Simulation summary

Compound, Symmetry, Method, Result
Bi₃SbS₆, Pm, DFT-HSE06, theoretical direct band gap 1.76 eV
sulvanite-type copper vanadium telluride, -, r²SCAN+rVV10, theoretical direct band gap 1.00 eV
Ba3Si2Te6, R-3c, DFT-HSE06, theoretical direct band gap 2.60 eV; theoretical energy gap including spin-orbit interaction 2.32 eV; mass density 4.72 g/cm3; formation energy ΔE_cp relative to the most competing phases -3 meV/atom
ordered Cu₃Mg₁.₂Cd₀.₈SbO₆, P-1, DFT-HSE06, theoretical direct band gap 1.83 eV; theoretical energy gap including spin-orbit interaction 1.83 eV